compound; symmetry; system; method; result
KY₂PS₂; P3̄m1; -; r2SCAN; "theoretical density 3.47 g/cm3; energy relative to competing phases 6 meV/atom; atomisation energy per atom 5.14 eV per atom"
CaPd₂Ga₂; I4/mmm; -; PBEsol; ΔEf -0.7 eV per atom
Mo₂SiS₆; Cmm2; -; HSE06; calculated energy band gap 2.4 eV
FeCoSi₂(101); P2₁; -; r2SCAN; surface energy per unit area 2.2 J m⁻²
yttrium oxide fluoride(100); Pnma; -; r2SCAN; surface energy per unit area 0.9 J m⁻²
Cd₇Zn₂(OH)Se₂S₆Cl(001); P2₁/m; -; band alignment in G0W0 (on r2SCAN's bands); "quasiparticle ionisation energy (IE) from G_0W_0 8.03 eV; G0W0 electron affinity 5.46 eV"
MgGaPSe; R3m; -; r2SCAN+rVV10; incompressibility 66 GPa
Ca₆Cd₂As₂S₅; Cmmm; -; r2SCAN; volume 25 Å³ per atom
LiLaCu₂Se₃(101); Pnma; -; r2SCAN+rVV10; surface energy per unit area 0.6 J m⁻²
MnFeGe; P3̄m1; -; r2SCAN; incompressibility 96 GPa
BaAgIn4; Cmcm; -; r2SCAN; incompressibility 44 GPa
CsSi₂₇Sb₃; Pmma; -; r2SCAN; calculated energy band gap 0.4 eV
TlSbSi₂S₆; C2/c; -; a fit to the RPA's screening (on r2SCAN's bands); screening parameter 1.17 Å⁻¹
Sr₂Pt₆Si; R3̄m; -; r2SCAN; volume 19 Å³ per atom
ordered ZnTe₀.₅Se₀.₅(112̄0); R3m; -; the study of adsorption in HSE06 (starting from r2SCAN's structures); ΔE_ads(CO) at the HSE06 level -0.20 eV
KSr₇Al₄Nb₄O₂₄; P4̄3m; neutral vacant O site (Va_O), O-rich; r2SCAN; defect formation energy 0.5 eV